First-principles data

Calculations on V_O with NH added near the interface of m-HfO2(001) on a-SiO2 (0.7 Å inside the m-HfO2 layer, measured from interface 1) with HISS (remark: one site in one model; a metastable level in HSE06; the same calculation in HSE06 missed its lab check) yield a trap energy above the monoclinic HfO2 valence band, +2/+1 transition of 2.70 eV, a trap energy above the monoclinic HfO2 valence band, +1/0 transition of 2.73 eV and a trap energy above the monoclinic HfO2 valence band, 0/-1 transition of 5.84 eV.